DFT results

Bi₂BrCeO₄ (P4/mmm, #123) | r2SCAN+U | shortest Bi–O bond length: 2.26 angstrom | shortest Ce–O bond length: 2.47 angstrom | shortest Bi–Br bond length: 3.50 angstrom
Ba₂₀Ga₅O₄₄Rh₇ (Pm, #6) | r2SCAN | shortest Ga–O bond length: 1.80 angstrom | shortest Rh–O bond length: 1.89 angstrom | shortest Ba–O bond length: 2.47 angstrom